First-principles data

Fe4GaAl5 (P4/mmm), (110) surface, 8.2 Å film by HSE06 hybrid DFT (remark: doubtful) → workfunction 4.34 eV
ScTiRu6B (F-43m, no. 216) by PET-MAD-S 1.6 (machine-learned potential) → highest zone-center phonon frequency of the computed cell 655.7 cm-1, ΔH_mix relative to Sc2Ru6B (Fm-3m) and Ti2Ru6B (Fm-3m) 4.711 meV/atom
Cu2CdGeTe4 (I-42m, no. 121), titanium at the cadmium position (Ti_Cd), 1 of 5 replaced by HSE06 hybrid DFT (remark: doubtful: a hybrid seldom loses a moment, so this one has probably kept a false state from its start) → theoretical largest Eg near the Fermi energy 0.494 eV, total spin moment per cell 0.000 μ_B, maximum site-projected spin moment 0.894 μ_B
Au3Ga2Al, (001)-oriented film, ~10 Å thick ({001} of the parent tetragonal lattice), outermost Au replaced by Ag by DFT (PBEsol) → nearest-neighbor distance averaged over all atoms 2.604 Å, height difference Δz between the highest and lowest atoms 8.693 Å, nearest-neighbour distance from a substitution site to the rest of the slab 2.540 Å
Pd5Ag3 (Cmmm, no. 65) by HSE06 hybrid DFT → heat of formation -0.09 eV atom⁻¹
Au8Sb (I4/mmm) by DFT (PBEsol) → heat of formation 0.03 eV atom⁻¹
ordered Sr0.7Ca0.3 (P-1, no. 2), yttrium at the strontium position (Y_Sr) (site 2 of 4), 1 of 21 replaced by HSE06 hybrid DFT → substitution energy E_sub 0.74 eV
AuBi (Fddd, no. 70) by HSE06 hybrid DFT → theoretical E_gap 0.00 eV
TiRh8 (I4/mmm, no. 139) by r2SCAN meta-GGA → heat of formation -0.28 eV atom⁻¹
Fr2ScAgCl6 (I4/mmm, no. 139), oxygen at the chlorine position (O_Cl), 1 of 18 replaced by r2SCAN0 (remark: doubtful: the cell isn't fully relaxed) → theoretical largest Eg near the Fermi energy 3.485 eV, theoretical energy gap between occupied and unoccupied states 2.009 eV, total spin moment per cell 1 μ_B, maximum site-projected spin moment 0.466 μ_B
LiLaO2 (P4/nmm, no. 129) by HSE06 hybrid DFT → theoretical E_gap 2.64 eV
Ti6Al7 (R-3m), neutral Al vacancy (6-fold site), 52-atom cell by HSE12s → average DOS within approximately ±0.4 eV of the Fermi level 0.505 states/eV per atom